Simulation summary

cubic diamond (C), beryllium–vacancy pair, charge +1, spin 1/2, about Cs symmetry, nucleus: C with 4 C at 1.54 to 1.56 Å, 2.43 Å from the atom with the most spin, mean of 2 alike by r²SCAN on HSE06 geometries (remark: may not be the lowest state of this charge) => site spin magnetisation (Voronoi-cell integration) 0.021 electrons
baddeleyite-type HfO2, complex formed by lutetium incorporated on the hafnium sublattice and fluorine incorporated on the oxygen sublattice, charge -1, spin 1/2, on the O site with 3 Hf at a mean 2.08 Å, about C1 symmetry, nucleus: Hf with 6 O at 2.07 to 2.28 Å and 1 F at 2.16 Å, with the most spin by PBEsol on HSE06 geometries => site spin magnetisation (Voronoi-cell integration) 0.223 electrons